Calculated properties

HSE06 hybrid DFT gives Mg on Ga's site next to a vacancy of O in beta-Ga2O3 [C2/m] (charge 0, spin 1/2, on the O site with 3 Ga at a mean 1.91 Å and the Ga site with 6 O at a mean 2.00 Å, about C1 symmetry, nucleus: Ga with 5 O at 1.91 to 1.98 Å, 3.52 Å from the atom with the most spin) (remark: this charge is never the stable one; the isotropic part lacks core polarization) an A_iso(⁶⁹Ga) of 76.5 MHz and a ⁶⁹Ga anisotropic hyperfine parameter b (A∥ = a + 2b) of 7.33 MHz. HSE06 hybrid DFT gives interstitial Co in wurtzite GaN [P63mc] (charge +1, spin 1, about C3v symmetry, nucleus: Ga with 4 N at 1.94 to 1.95 Å, 4.06 Å from the atom with the most spin, mean of 3 alike) (remark: the isotropic part lacks core polarization) an A_iso(⁶⁹Ga) of 43.0 MHz and a ⁶⁹Ga anisotropic hyperfine parameter b (A∥ = a + 2b) of 2.36 MHz. PBEsol on HSE06 geometries gives a pair made of substitutional lithium on the zinc site and a vacant oxygen site in ZnGaInO4 [P2/m] (Ga and Zn ordered in rows, charge 0, spin 1/2, on the O site with 3 In and 1 Zn at a mean 2.12 Å, about Cs symmetry, nucleus: Ga with 5 O at 1.86 to 2.14 Å, 3.61 Å from the atom with the most spin, mean of 2 alike) (remark: this charge is never the stable one; the isotropic part lacks core polarization) an A_iso(⁶⁹Ga) of 85.7 MHz and a ⁶⁹Ga anisotropic hyperfine parameter b (A∥ = a + 2b) of 1.32 MHz. PBEsol on HSE06 geometries predicts that a vacant gallium site in zinc-blende GaAs (charge -1, spin 1, about C3v symmetry, nucleus: Ga with 4 As at 2.45 to 2.46 Å, 4.86 Å from the atom with the most spin, mean of 3 alike) (remark: probably depends on the cell's size; the isotropic part lacks core polarization) has an A_iso(⁶⁹Ga) of -5.01 MHz and a ⁶⁹Ga anisotropic hyperfine parameter b (A∥ = a + 2b) of -0.13 MHz.